Computed values

We ran r²SCAN+rVV10 on a Co-on-Cr substitution in L12-ordered CrPt$_{3}$ (substituted fraction x = 1/8) and found that its DOS within ~0.4 eV of E$_{F}$ is 1.087 states/eV per atom, its spin polarization near the Fermi level is 41.27 % and its maximum atom-resolved spin moment is 3.143 μ_B.

We ran HISS on MgAg$_{6}$Al (space group P4/mmm) and found that its DOS within ~0.4 eV of E$_{F}$ is 0.233 states/eV per atom.

We ran HISS on a C-on-B substitution in hR24-WB$_{3}$ (substituted fraction x = 1/24) and found that its DOS within ~0.4 eV of E$_{F}$ is 0.093 states/eV per atom.

When Cu$_{3}$AuAg$_{2}$In$_{4}$Sn$_{2}$ (space group Fmm2) is calculated with HSE06, the DOS within ~0.4 eV of E$_{F}$ is 0.300 states/eV per atom and the formation energy referenced to the P-4m2 phases of Au$_{2}$AgIn$_{2}$Sn and Cu$_{2}$AgIn$_{2}$Sn is 2.129 meV atom⁻¹.

We ran PBEsol on GdPd2O4 (space group I41/a) and found that its DOS within ~0.4 eV of E$_{F}$ is 0.498 states/eV per atom, its spin polarization near the Fermi level is 7.09 % and its maximum atom-resolved spin moment is 6.861 μ_B.

We ran rev-vdW-DF2 on ordered LaPdSi$_{1.5}$Ge$_{0.5}$ (space group Amm2) and found that its DOS within ~0.4 eV of E$_{F}$ is 0.387 states/eV per atom.

When ordered Zr$_{0.5}$Ti$_{0.5}$TaSi$_{4}$ (space group C2) is calculated with WC, the DOS within ~0.4 eV of E$_{F}$ is 0.417 states/eV per atom.

We ran BLYP on CrNi$_{3}$Te$_{4}$ (space group P-43m) and found that its DOS within ~0.4 eV of E$_{F}$ is 0.767 states/eV per atom, its spin polarization near the Fermi level is -11.79 % and its maximum atom-resolved spin moment is 1.298 μ_B.